Computed values

crystal; symmetry; system; method; remark; result
CaAg2SiSe4; I222; (100) face, thickness t = 10.6 Å; HISS; doubtful: the cells may differ in a second way, such as a distortion that only some of them made, so their differences needn't come from the stated change; computed minimum direct band gap 1.851 eV
CdSn4Te5 (cadmium tin telluride); I4; (110) face, thickness t = 7.0 Å; GGA-PBEsol; -; computed minimum direct band gap 0.629 eV
Ba2Zn2SiSn; P-6m2; (11-20) face, thickness t = 4.5 Å; HISS; -; computed minimum direct band gap 1.008 eV
CdHg2Se2Te; Cmc21; (110) face, thickness t = 19.8 Å; sX-LDA; -; computed minimum direct band gap 0.888 eV
MgCdZn3Te5; Imm2; (010) surface, 8.8 Å film; WC; -; computed minimum direct band gap 1.967 eV
BaScAuTe3 (barium scandium gold telluride); Cmcm; (110) face, thickness t = 12.5 Å; r²SCAN; doubtful: the cells may differ in a second way, such as a distortion that only some of them made, so their differences needn't come from the stated change; computed minimum direct band gap 1.184 eV
vacancy-ordered double perovskite Cs2TeCl6; -; (111) face, thickness t = 6.0 Å; optB88-vdW; -; computed minimum direct band gap 3.013 eV
BeAg2SnS4 (beryllium silver tin sulfide); I-4; -; HSE; -; "computed minimum direct band gap 2.139 eV; mh* (harmonic average over directions) 0.672 m0"
SrS (strontium sulfide); -; (001)-oriented film, ~15 Å thick, outermost Sr replaced by Zn; LAK; -; computed minimum direct band gap 1.024 eV
NaICl2; P63/mmc; -; r2SCAN+rVV10; -; computed minimum direct band gap 1.758 eV
AgSeO3; P-1; -; r2SCAN+D3(BJ); doubtful: the gap is so narrow that the bands may be crossed or inverted; computed minimum direct band gap 0.397 eV
Cd3HgSe4; Pmn21; -; HSE; -; computed minimum direct band gap 1.094 eV
Zr2SSeTe2; Pm; two-dimensional structure, number of layers: 3; HSE06+D3(BJ); doubtful; computed minimum direct band gap 0.286 eV
BiInSe3 (bismuth indium selenide); Pnma; (100) face, thickness t = 4.9 Å; HSE; -; computed minimum direct band gap 1.566 eV
AcZnPO; P4/nmm; -; HSE; -; "computed minimum direct band gap 1.290 eV; mh* (harmonic average over directions) 0.402 m0"
SrGeF6; R-3m; (11-20) face, thickness t = 10.7 Å; HSE; -; computed minimum direct band gap 8.274 eV